{"compound": "Pt4Au3", "space_group": "R3", "method": "HSE12s", "near-Fermi-level density of states (DOS, window half-width ≈ 0.2 eV) [states/eV per atom]": 0.445}
{"compound": "Ta3Mo4", "space_group": "No. 139", "method": "DFT (PBEsol)", "near-Fermi-level density of states (DOS, window half-width ≈ 0.2 eV) [states/eV per atom]": 0.539, "shear modulus (VRH average) [GPa]": 103.0, "Young's modulus (Voigt–Reuss–Hill average) [GPa]": 272.1, "C11 [GPa]": 441.4, "C12 [GPa]": 155.1, "C13 [GPa]": 162.4}
{"compound": "Sc6RuTe2", "space_group": "P-62m", "system": "-0.75% uniaxial strain along [1-100]", "method": "rSCAN", "remark": "doubtful: the cells may differ in a second way, such as a distortion that only some of them made, so their differences needn't come from the stated change", "near-Fermi-level density of states (DOS, window half-width ≈ 0.2 eV) [states/eV per atom]": 0.919}
{"compound": "Hf2Ti2C3O", "space_group": "No. 166", "system": "at p = 15 GPa", "method": "DFT (PBEsol)", "near-Fermi-level density of states (DOS, window half-width ≈ 0.2 eV) [states/eV per atom]": 0.360, "shear modulus (VRH average) [GPa]": 188.8, "Young's modulus (Voigt–Reuss–Hill average) [GPa]": 467.9, "C11 [GPa]": 557.8, "C12 [GPa]": 168.7, "C13 [GPa]": 187.4}
{"compound": "Zr5Zn2Al", "space_group": "No. 139", "method": "DFT (LDA)", "near-Fermi-level density of states (DOS, window half-width ≈ 0.2 eV) [states/eV per atom]": 0.894}
{"compound": "Hg7Al", "space_group": "No. 225", "method": "mBEEF", "near-Fermi-level density of states (DOS, window half-width ≈ 0.2 eV) [states/eV per atom]": 0.250}
{"compound": "Mg2HfAl", "space_group": "No. 123", "method": "LDA (VWN)", "near-Fermi-level density of states (DOS, window half-width ≈ 0.2 eV) [states/eV per atom]": 0.439, "average band velocity magnitude at EF [10⁵ m/s]": 5.264}
{"compound": "MoWCo4Ni2", "space_group": "No. 65", "system": "(010) biaxial strain, ε = -2.4%", "method": "r2SCAN+rVV10", "near-Fermi-level density of states (DOS, window half-width ≈ 0.2 eV) [states/eV per atom]": 1.051, "elastic strain energy [meV/atom]": 17.03, "avg. in-plane stress (+ = tension) [GPa]": -10.67}
{"compound": "MgLuNi2P2", "space_group": "P-3m1", "method": "PBEsol+U", "near-Fermi-level density of states (DOS, window half-width ≈ 0.2 eV) [states/eV per atom]": 0.436}
{"compound": "BaLaFeBiO6", "space_group": "No. 8", "method": "BLYP", "near-Fermi-level density of states (DOS, window half-width ≈ 0.2 eV) [states/eV per atom]": 0.126, "electron spin polarization in an energy window around EF [%]": 76.29, "highest spin magnetic moment among all atomic sites [μ_B]": 3.391}
{"compound": "Hf3Ti3CoSeS", "space_group": "No. 174", "system": "(0001) biaxial strain, ε = +1.6%", "method": "LDA+SOC", "near-Fermi-level density of states (DOS, window half-width ≈ 0.2 eV) [states/eV per atom]": 0.648}
{"compound": "RuNi3Al4", "space_group": "No. 123", "method": "rSCAN", "near-Fermi-level density of states (DOS, window half-width ≈ 0.2 eV) [states/eV per atom]": 0.342}